{"formula": "hexagonal diamond Sn", "sg": "P6_3/mmc", "xc": "DFT (r2SCAN)", "single-crystal elastic constant C33 [GPa]": 94.07, "single-crystal elastic constant C44 [GPa]": 20.67, "Voigt-Reuss-Hill Poisson ratio ν_VRH": 0.254, "empirically estimated Vickers hardness [GPa]": 3.840, "polycrystalline P-wave velocity [km/s]": 3.720, "polycrystalline transverse sound velocity [km/s]": 2.135, "measured": "Sn (I41/amd): Poisson's ratio = 0.33 (293 K, annealed), Knoop hardness = 7.1 kgf/mm² (100 g load, mechanically polished), longitudinal speed of sound = 3380 m/s (293 K), transverse speed of sound = 1.67 km/s (293 K, isotropic solid)"}
{"formula": "trigonal Mg2PbCl6", "sg": "P-31m", "case": "under biaxial strain of +1.5% in the (0001) plane", "xc": "PET-OMAD-S (machine-learned potential)", "atomic volume [Å^3/atom]": 25.0}
{"formula": "tetragonal Ba2Mg3Sb2O2", "sg": "I4/mmm", "xc": "PET-OMat-S (machine-learned potential)", "single-crystal elastic constant C44 [GPa]": 38.18, "Voigt-Reuss-Hill Poisson ratio ν_VRH": 0.224, "polycrystalline P-wave velocity [km/s]": 4.390, "polycrystalline transverse sound velocity [km/s]": 2.618, "Debye temperature ΘD from the average sound velocity [K]": 301.9}
{"formula": "CrMnPd6", "sg": "P4/mmm", "xc": "GAM", "remark": "doubtful: it includes the strain energy of another functional's geometry", "formation energy from the elements [eV per atom]": -0.14}
{"formula": "sigma-Ta2Al", "sg": "P4_2/mnm", "case": "under biaxial strain of +1.2% in the (110) plane", "xc": "DFT (r2SCAN)", "electronic DOS in a window of about ±0.4 eV centered on the Fermi energy [states/eV per atom]": 0.583, "elastic strain energy [meV atom⁻¹]": 5.380, "average in-plane normal stress (+ tensile, − compressive) [GPa]": 4.133}
{"formula": "trigonal Ge3SeTe2", "sg": "P-3m1", "xc": "PET-OMAD-S (machine-learned potential)", "atomic volume [Å^3/atom]": 24.2}
{"formula": "trigonal PbMn2Cl6", "sg": "P-31m", "xc": "PET-OMat-S (machine-learned potential)", "atomic volume [Å^3/atom]": 26.3}
{"formula": "orthorhombic ordered Ba1.5Sr0.5GeO4", "sg": "Amm2", "xc": "MACE-MPA-0 (machine-learned potential)", "VRH shear modulus G [GPa]": 52.14, "Hill Young's modulus EH [GPa]": 131.5, "Voigt-Reuss-Hill Poisson ratio ν_VRH": 0.261, "polycrystalline P-wave velocity [km/s]": 5.135, "polycrystalline transverse sound velocity [km/s]": 2.921, "Debye temperature ΘD from the average sound velocity [K]": 392.0}
{"formula": "Cd7BeS6Se2", "sg": "P3m1", "xc": "hybrid DFT (HSE06)", "calculated min. direct gap [eV]": 1.677}
{"formula": "tetragonal PdF2", "xc": "PBEsol+DMFT", "largest local d moment surviving at long times in the paramagnet [μB]": 1.854, "largest equal-time local magnetic moment of any d shell [μB]": 1.893}
{"formula": "tetragonal HfTa2Ge2", "sg": "P4/mbm", "case": "under uniaxial strain of -1% in the [110] direction", "xc": "DFT (r2SCAN)", "avg. transverse strain εT [%]": 0.280}
{"formula": "orthorhombic PbGe2Si5", "sg": "Pmm2", "case": "4 GPa", "xc": "r2SCAN+rVV10", "atomic volume [Å^3/atom]": 21.8}